Calculated properties

AM05 gives hafnium tungsten oxide (HfWO5) [Pm, monoclinic] (shear strain of +1.2% between the [010] and [001] directions) an electron band mass of 0.68 m0.

PBEsol gives B3Sb2As [Imm2] (-1.5% biaxial strain in the (001) plane) an electron band mass of 0.30 m0.

r2SCAN gives KScHf2O6 [P4/mmm] (remark: doubtful) an electron band mass of 1.28 m0.

r2SCAN gives AsI3 [R-3] an electron band mass of 0.70 m0.